Simulation summary

## YScSeS [R3m]
r²SCAN results
volume per atom: 20.9 Å3/atom

## La2Pt6Ga [C2/m]
r²SCAN results
volume per atom: 19.1 Å3/atom

## La4MgRu9Rh6As48 [R-3, #148]
r²SCAN results
volume per atom: 18.6 Å3/atom

## AcIrSe3 [Pnma, #62]
r2SCAN+rVV10 results
volume per atom: 23.3 Å3/atom

## Rb6Al3H4F11 [P-42m, #111]
r²SCAN results
volume per atom: 18.0 Å3/atom

## Cd2PI [Pna2_1, #33]
r²SCAN results
volume per atom: 32.3 Å3/atom

## Na5WSbSe8 [Pnc2, #30]
r2SCAN+rVV10 results
volume per atom: 27.1 Å3/atom

## cupric chromate [C2/c, #15]
r2SCAN+U+rVV10 results
volume per atom: 11.8 Å3/atom